DFT results

* PbTiCl3I3, sheet, +0.8% biaxial strain in its plane: PW91 calculated min. direct gap 1.338 eV
* BaSrHf2O6 in P4/mmm: DFT (r2SCAN) calculated VBM–CBM gap 4.21 eV